| Formula | Space group | Case | Functional | Result |
|---|---|---|---|---|
| FeSbO2F2 | C2/c | neutral Fe vacancy, Fe-rich | r2SCAN+U | change of net moment 4 μB |
| BaMg2Bi2 | P-3m1 | (0001) surface, ending in Mg over Bi | r2SCAN+rVV10 | calculated gap at face 1.06 eV |
| hexagonal InFeO<sub>3</sub> | - | (10-11)-oriented surface, half a plane of In termination above 2 O, from the bulk band edges | r2SCAN+U | electron affinity 3.5 eV |
| AlPtZr | P-62m, hexagonal | (0001)-oriented surface, Zr<sub>3</sub>Pt termination above Pt<sub>2</sub>Al<sub>3</sub> | DFT-r2SCAN | work function 4.0 eV |